Simulation summary

crystal	case	functional	remark	decadic logarithm of the uptake rate ratio r(W(110))/r(SiO2) at 150 °C
bare W(110) versus amorphous SiO2 with 4.1 OH per nm²	initial uptake of tetrakis(ethylmethylamido)hafnium after the inhibitor acetic acid (100 Pa; a layer with a one-molecule gap in each cell wherever it stays), precursor at 10 Pa	transition-state theory on optB88-vdW//r2SCAN+rVV10 (no better than guessing on published processes)	r2SCAN+rVV10 missed its lab check on sticking probabilities; first steps on ideal surfaces, not a film's selectivity; one patch of a glass that a learned potential made; the slab has a lower form; this approach missed its lab check on selectivity; uptake on SiO2 is rough; uptake on W(110) is rough	-25.4